DFT results

LDA run on ordered SiAs0.5P0.5, neutral missing arsenic atom (site 3 of 3) in a sheet, 36-atom cell, from the pure elements (remark: doubtful: it includes the strain energy of another functional's geometry) finished: defect formation enthalpy ΔHf = 2.9 eV
r2SCAN+rVV10 run on C (space group R-3m), O substituting for C (site 2 of 2), 1 in 64 (remark: doubtful: it includes the strain energy of another functional's geometry) finished: substitution energy = 2.9 eV
PBE run on In3Sc2YN6 (1 0 0) (space group C2/m), 20.9 Å film finished: E_vac − E_VBM = 4.3 eV
r²SCAN run on ordered Sc0.5Al0.5N (space group R-3m), neutral nitrogen interstitial, 32-atom cell, from the pure elements (remark: doubtful) finished: defect formation enthalpy ΔHf = 3.7 eV
LDA run on rh-diindium trioxide finished: calculated band gap = 1.1 eV [lab value: band gap 3.0 eV (corundum type, approximate)]
PBEsol run on cubic rhenium(VI) oxide, tungsten substituting for rhenium, 1 in 8 (remark: doubtful: the k-mesh, or the interpolation on it, may be too coarse) finished: mean density of states in a window of roughly ±0.4 eV centred on EF = 0.216 states/eV per atom
MACE-MPA-0 (machine-learned potential) run on TaRb3O8 (space group I-42m), neutral missing oxygen atom (site 1 of 2), 24-atom cell, from the pure elements finished: defect formation enthalpy ΔHf = 0.1 eV
PBE+D3(BJ) run on GaInSSe (space group Cm) finished: mean layer spacing = 8.014 angstrom
LDA run on Ca3GeO (space group Imma) (remark: doubtful: it includes the strain energy of another functional's geometry) finished: ΔHf = -1.8 eV/atom
PBEsol run on CoMnSb6 (space group C2/m) finished: a-axis length = 12.80 angstrom, unit-cell edge length b = 9.089 angstrom, cell length c = 9.089 angstrom
r²SCAN run on PbPd2Y2 (space group P4/mbm), neutral palladium on the lead site, 30-atom cell, from the pure elements finished: defect formation enthalpy ΔHf = 0.4 eV
SCAN run on Au4N3Cl3 (space group C2) (remark: doubtful: it includes the strain energy of another functional's geometry) finished: ΔHf = 0.7 eV/atom
PBEsol run on MoSi (space group P-6m2) finished: V/N = 15 A^3/atom
r2SCAN+rVV10 run on ordered GeS0.25Se0.75 (space group Pm) finished: ΔHf = -0.2 eV/atom
PBE run on SnHf2SiO8 (space group Pmmm) finished: a-axis length = 3.107 angstrom, unit-cell edge length b = 6.649 angstrom, cell length c = 6.752 angstrom
PBE run on Zn3Se2S (space group Imm2), antimony substituting for selenium, 10% Sb finished: a-axis length = 3.991 angstrom, unit-cell edge length b = 12.01 angstrom, cell length c = 5.700 angstrom, mean distance between the dopant and its 4 nearest neighbours = 2.584 angstrom, relative change in mean atomic volume = 1.583 %
PBE run on ZrHf2CN (space group R3m), boron substituting for nitrogen, 1 in 7 finished: a-axis length = 3.290 angstrom, cell length c = 23.72 angstrom, mean distance between the dopant and its 6 nearest neighbours = 2.340 angstrom, relative change in mean atomic volume = 0.986 %
PBEsol+D3(BJ) run on SiSSe (space group P3m1), free-standing 2D crystal, 2 layers (remark: doubtful) finished: electron affinity χ = 5.6 eV
PET-OMat-S (machine-learned potential) run on ordered W0.75Mo0.25N (space group Cm), boron substituting for nitrogen (next to 6 W), 1 in 12 finished: substitution energy = -0.9 eV
PBE0 run on ordered SnTe0.5S0.5 (space group P4/mmm) (remark: doubtful: it includes the strain energy of another functional's geometry) finished: mixing energy relative to SnTe and SnS in the Fm-3m structure = 52.98 meV/atom
LDA run on magnesium germanium diarsenide (1 1 0) (space group I-42d), 8.4 Å film finished: surface energy γ = 0.8 J m-2
PET-OMat-S (machine-learned potential) run on GaNi2As (space group Pmn21) finished: G_Hill = 50.03 GPa, Young's modulus (Voigt–Reuss–Hill average) = 132.9 GPa
MACE-MPA-0 (machine-learned potential) run on CrTa2Si6 (0 0 1) (space group C222), 6.5 Å film finished: surface energy γ = 1.9 J m-2
LDA run on rhombohedral dibismuth triselenide (remark: doubtful: the gap is so narrow that the bands may be crossed or inverted) finished: calculated minimum vertical band gap = 0.042 eV [lab value: band gap 0.28 eV (tetradymite type)]